r2SCAN predicts that SnNbZr(001) surface (I4/mmm) has a γ_surf of 1.26 J m-2.